Computed values

With v2-sregTM, we obtain for trigonal CV$_{2}$ (space group P-3m1) an average v$_{F}$ of 2.268 10⁵ m/s. With AM05, we obtain for tetragonal FeSc$_{2}$Mg (space group P4/mmm) (remark: doubtful) an average v$_{F}$ of 3.233 10⁵ m/s. With r2SCAN meta-GGA, we obtain for L12 YPt3 (space group Pm-3m) (remark: doubtful) an average v$_{F}$ of 4.255 10⁵ m/s. Calculations on Cu3Au-type Cu$_{3}$Pt (+3% uniaxial strain along [110]) with HSE06 hybrid DFT (remark: doubtful) yield an average v$_{F}$ of 8.369 10⁵ m/s. With DFT (PBEsol), we obtain for tetragonal InCuAg$_{2}$ (space group P4/mmm) (remark: doubtful) an average v$_{F}$ of 11.84 10⁵ m/s. Calculations on InGaAs2 (space group Pmm2) with WC (remark: doubtful) yield an average v$_{F}$ of 10.52 10⁵ m/s. Calculations on cubic BiY (space group Pm-3m) with MS2 (remark: doubtful) yield an average v$_{F}$ of 3.491 10⁵ m/s. With DFT (PBEsol), we obtain for Au2CuP (space group P4/mmm) (remark: doubtful) an average v$_{F}$ of 7.193 10⁵ m/s. With HSE06 hybrid DFT, we obtain for rhombohedral InHf$_{2}$N (space group R-3m) (remark: doubtful) an average v$_{F}$ of 5.656 10⁵ m/s. With r²SCAN+rVV10, we obtain for TiSe2 (space group R-3m) an average v$_{F}$ of 3.601 10⁵ m/s. Calculations on TaRh (space group P4/nmm) with vdW-DF3-opt1 (remark: doubtful) yield an average v$_{F}$ of 3.948 10⁵ m/s. Calculations on HgTe (space group P63/mmc) with DFT-LDA (remark: doubtful) yield an average v$_{F}$ of 3.677 10⁵ m/s. Calculations on hcp Co (-2.4% uniaxial strain along [1-100], other dimensions held) with TM (remark: doubtful) yield an average v$_{F}$ of 3.517 10⁵ m/s. Calculations on monoclinic AlMg (space group C2/m) (on the lattice of MgGa) with MS0 (remark: doubtful) yield an average v$_{F}$ of 10.76 10⁵ m/s. Calculations on tetragonal Ru$_{2}$MoTi (space group P4/mmm) (-1.6% biaxial strain in the (100) plane) with AM05 yield an average v$_{F}$ of 4.098 10⁵ m/s. Calculations on L12 Pt$_{3}$Ni (space group Pm-3m) with LDA (VWN) (remark: doubtful) yield an average v$_{F}$ of 2.910 10⁵ m/s. With MGGAC, we obtain for cubic Cu$_{3}$Nb (space group Pm-3m) (on the lattice of NbRu3) an average v$_{F}$ of 1.961 10⁵ m/s. With PBEsol+SOC, we obtain for ZrPo (space group P63/mmc) (+1.5% uniaxial strain along [1-100]) (remark: doubtful) an average v$_{F}$ of 3.395 10⁵ m/s. Calculations on cubic Li$_{3}$Mg (space group Pm-3m) (on the lattice of MgGa3) with HSE06 hybrid DFT (remark: doubtful) yield an average v$_{F}$ of 9.908 10⁵ m/s. With DFT-LDA, we obtain for rhombohedral VTe$_{2}$ (space group R3m) an average v$_{F}$ of 2.129 10⁵ m/s. With HSE06 hybrid DFT, we obtain for tetragonal AlTa$_{3}$ (space group P4/mmm) (remark: doubtful) an average v$_{F}$ of 5.196 10⁵ m/s. With HSE06 hybrid DFT, we obtain for rhombohedral IrLa$_{2}$Ba (space group R-3m) (remark: doubtful) an average v$_{F}$ of 3.535 10⁵ m/s. Calculations on cubic SnTi$_{3}$ (space group Pm-3m) with TM (remark: doubtful) yield an average v$_{F}$ of 1.981 10⁵ m/s. Calculations on alpha-Ti (+2.25% shear strain between [0001] and [11-20]) with DFT-LDA yield an average v$_{F}$ of 2.444 10⁵ m/s. Calculations on Au3Ag (space group Pmm2) with r2SCAN meta-GGA yield an average v$_{F}$ of 11.61 10⁵ m/s. Calculations on Si2CGe (space group C2/m) with MS1 yield an average v$_{F}$ of 7.289 10⁵ m/s. Calculations on tetragonal Bi$_{2}$LuY (space group P4/mmm) with DFT (PBEsol) yield an average v$_{F}$ of 6.131 10⁵ m/s. With r²SCAN+rVV10+SOC, we obtain for Ni3Ga (space group I4/mmm) (-0.75% uniaxial strain along [110]) an average v$_{F}$ of 1.803 10⁵ m/s. Calculations on tetragonal ZnY$_{2}$Si (space group P4/mmm) with DFT-LDA yield an average v$_{F}$ of 3.754 10⁵ m/s. With MS2, we obtain for TaZnGa2 (space group P4/mmm) (on the lattice of TaZnAl2) (remark: doubtful) an average v$_{F}$ of 6.125 10⁵ m/s. With DFT (PBEsol), we obtain for tetragonal CuTa (space group P4/mmm) (remark: doubtful) an average v$_{F}$ of 4.722 10⁵ m/s. With vdW-DF3-opt2, we obtain for PdIn (space group Cmcm) (remark: doubtful) an average v$_{F}$ of 9.085 10⁵ m/s.